DFT results

Calculations on gaseous SbBr with PBE0-D3(BJ) yield a d(Sb-Br), centre to ligand of 2.485 Å, an intrinsic atomic orbital partial charge on the central antimony of 0.26 e and a q$_{Bader}$(Sb), central atom of 0.47 e.